## gaseous Ta(iBu)Cl4
PBE0-D3(BJ) results
r(Ta-C) between the central atom and the ligand: 2.133 Å
r_min(Ta–Cl), centre to ligand: 2.270 Å
longest center-to-ligand Ta-Cl distance: 2.318 Å
IAO partial charge of the central Ta atom: 1.35 e
Q_Bader of the central Ta: 2.52 e

## the transition state of the gas-phase ligand exchange Ta(CH3)3Cl2 + AlH3 → TaH(CH3)2Cl2 + AlH2(CH3), singlet path, step 2 of 2
ωB97X-D3(BJ) results
Ta–C distance (bond broken in the reaction): 2.50 Å
MBO(Ta–C) for the bond broken during the reaction: 0.45
Al–H distance (bond broken in the reaction): 1.69 Å
MBO(Al–H) for the bond broken during the reaction: 0.41
Ta-H bond distance (bond that forms during the reaction): 1.92 Å
bond order (Mayer) of the Ta–H bond formed on going from reactants to products: 0.48

## gaseous Ta(CF3)F4⁻, doublet, anion of: tetrafluoro(trifluoromethyl)tantalum
ωB97X-D3(BJ) results
distance between the tantalum and carbon atoms: 2.251 Å
distance from the tantalum centre to a ligand fluorine atom: 1.935 Å
smallest angle between Ta–C and Ta–F bonds at the same Ta atom: 84 degrees
∠(C–Ta–F)_max: 119 degrees
θ_min(F–Ta–F): 85 degrees
largest angle subtended at Ta by two F atoms: 160 degrees

## gaseous Ta(CH2Ph)Cl4⁺, doublet, cation of: (benzyl)tetrachlorotantalum
ωB97X-D3(BJ) results
distance from the tantalum centre to a ligand carbon atom: 2.563 Å
length of the shortest bond between central Ta and ligand Cl: 2.231 Å
longest Ta(center)–Cl(ligand) distance: 2.273 Å
smallest angle between Ta–C and Ta–Cl bonds at the same Ta atom: 78 degrees
∠(C–Ta–Cl)_max: 143 degrees
θ_min(Cl–Ta–Cl): 92 degrees

## gaseous TaEtCl2⁻, doublet, anion of: dichloro(ethyl)tantalum
ωB97X-D3(BJ) results
remark: a ground state's spin is unsure
distance from the tantalum centre to a ligand carbon atom: 2.167 Å
length of the shortest bond between central Ta and ligand Cl: 2.335 Å
longest Ta(center)–Cl(ligand) distance: 2.380 Å
smallest angle between Ta–C and Ta–Cl bonds at the same Ta atom: 92 degrees
∠(C–Ta–Cl)_max: 122 degrees
Cl–Ta–Cl interatomic angle: 147 degrees

## the gas-phase ligand exchange TaF5 + Zn(C2H5)2 → Ta(C2H5)F4 + Zn(C2H5)F
ωB97X-D3(BJ) results
length of the newly formed Ta–C bond in the first product: 2.12 Å
MBO(Ta–C) for the new bond in the first product: 1.08
Hirshfeld atomic charge of tantalum in product 1: 0.92 e
r_Zn–F (new bond in product 2): 1.76 Å
Mayer bond order of the new Zn-F bond in the second product: 0.79
charge on the zinc centre in the second product by Hirshfeld partitioning: 0.56 e

## gaseous TaMeCl4⁺, doublet, cation of: tetrachloro(methyl)tantalum
ωB97X-D3(BJ) results
distance between the tantalum and carbon atoms: 2.762 Å
distance from the tantalum centre to a ligand chlorine atom: 2.212 Å
smallest angle between Ta–C and Ta–Cl bonds at the same Ta atom: 78 degrees
∠(C–Ta–Cl)_max: 180 degrees
θ_min(Cl–Ta–Cl): 101 degrees
largest angle subtended at Ta by two Cl atoms: 116 degrees